Computed values

Within r²SCAN, Hf2ZrNiSi4 (Pm) is found to have a D(E) averaged from about 0.2 eV below to about 0.2 eV above EF of 0.481 states/eV per atom.
tetragonal ordered Ta0.5Nb0.5P4 (P4/mmm, tetragonal) was studied in r²SCAN, where its D(E) averaged from about 0.2 eV below to about 0.2 eV above EF equals 0.335 states/eV per atom.